Q: What does LDA give for TlCsCl3 (Fm-3m) (under uniaxial strain of +1% in the [110] direction)?
A: The strain energy E_s is 0.127 meV/atom and the uniaxial stress (+ tensile, − compressive) is 0.120 GPa.

Q: What does PBE+D3 give for ordered In0.5Ga0.5S (P-6m2) (under uniaxial strain of +3% in the [0001] direction)?
A: The strain energy E_s is 2.350 meV/atom and the uniaxial stress (+ tensile, − compressive) is 0.912 GPa.

Task: estimate the PET-MAD-S 1.6 (machine-learned potential) result for Pd2CsF5 (Imma) (under biaxial strain of +2.25% in the (001) plane).
Answer: strain energy E_s 3.507 meV/atom and mean in-plane stress (negative in compression) 1.405 GPa

Q: What does r²SCAN give for ordered Ge0.375Si0.625 (Amm2) (under biaxial strain of +4.5% in the (001) plane, other dimensions fixed)?
A: The strain energy E_s is 49.66 meV/atom and the mean in-plane stress (negative in compression) is 7.720 GPa.

Q: What does vdW-DF-cx give for wurtzite SiGe (P63mc) (+1.2% biaxial strain in the (0001) plane)?
A: The strain energy E_s is 3.675 meV/atom and the mean in-plane stress (negative in compression) is 2.248 GPa.

Task: estimate the PBEsol result for ScInN2 (R-3m) (-4.5% uniaxial strain along [0001]).
Answer: strain energy E_s 23.85 meV/atom and uniaxial stress (+ tensile, − compressive) -14.03 GPa

Task: estimate the MACE-MPA-0 (machine-learned potential) result for Mn2ReCSn (P4/mmm) (under biaxial strain of -0.5% in the (001) plane).
Answer: strain energy E_s 0.501 meV/atom and mean in-plane stress (negative in compression) -1.266 GPa

Q: What does PET-OMAD-S (machine-learned potential) give for HfTi7N8 (P2/m) (-1% biaxial strain in the (100) plane)?
A: The strain energy E_s is 3.331 meV/atom and the mean in-plane stress (negative in compression) is -5.606 GPa.

Q: What does PBEsol give for MgGeN2 (R3m) (under biaxial strain of +0.75% in the (0001) plane)?
A: The strain energy E_s is 1.276 meV/atom and the mean in-plane stress (negative in compression) is 2.406 GPa.

Q: What does SevenNet-0 (machine-learned potential) give for In2Sc2YN5 (Cm) (under biaxial strain of +1% in the (001) plane)?
A: The strain energy E_s is 2.184 meV/atom and the mean in-plane stress (negative in compression) is 2.684 GPa.

Q: What does MACE-MPA-0+D3(BJ) (machine-learned potential) give for ordered In0.125Ga0.875P0.125As0.875 (Cm) (under biaxial strain of +3% in the (001) plane, other dimensions fixed)?
A: The strain energy E_s is 20.02 meV/atom and the mean in-plane stress (negative in compression) is 4.205 GPa.

Task: estimate the EAM (force field) result for fluorite-type CuAl2 (under biaxial strain of +1% in the (111) plane).
Answer: strain energy E_s 2.709 meV/atom and mean in-plane stress (negative in compression) 2.871 GPa

Task: estimate the r²SCAN+D4 result for chalcopyrite GaCuSe2 (I-42d) (under biaxial strain of +1.5% in the (001) plane).
Answer: strain energy E_s 2.541 meV/atom and mean in-plane stress (negative in compression) 1.242 GPa

Q: What does LDA give for ordered Sn0.3Si0.7 (R3m) (under biaxial strain of -1.6% in the (0001) plane)?
A: The strain energy E_s is 6.689 meV/atom and the mean in-plane stress (negative in compression) is -2.955 GPa.

Task: estimate the PET-OMAD-S (machine-learned potential) result for ordered In0.5Ga0.5As0.75P0.25 (P3m1) (under biaxial strain of +1% in the (10-10) plane).
Answer: strain energy E_s 1.814 meV/atom and mean in-plane stress (negative in compression) 1.163 GPa

Q: What does PBE give for Ag7In3 (P3m1) (-0.8% uniaxial strain along [0001]) (remark: doubtful: the k-mesh, or the interpolation on it, may be too coarse)?
A: The strain energy E_s is 0.427 meV/atom and the uniaxial stress (+ tensile, − compressive) is -0.581 GPa.